Task: estimate the r2SCAN+SOC result for holes in Sr4RhTaO8 (space group Cmmm).
Answer: thermoelectric power (TEP) at 900 K with doping of 1e+18 per cubic centimetre 784 μV/K, thermoelectric power (TEP) at 900 K with doping of 1e+19 per cubic centimetre 586 μV/K, thermoelectric power (TEP) at 900 K with doping of 1e+20 per cubic centimetre 388 μV/K and thermoelectric power (TEP) at 900 K with doping of 1e+21 per cubic centimetre 193 μV/K

Task: estimate the r2SCAN+rVV10 result for Mg2ZnTe3 (space group Cc).
Answer: mean atomic volume 31.6 Å^3/atom

Q: What does r2SCAN give for Mn2C (space group Pnnm) (remark: without LO-TO splitting)?
A: The ω_max(Γ) is 676 cm-1.

Task: estimate the r2SCAN result for potassium plumbate (space group Cmc21) (for T = 300 K).
Answer: phonon frequency at which cumulative κ_lat reaches 50% of the total 43 cm-1 and phonon frequency at which cumulative κ_lat reaches 90% of the total 333 cm-1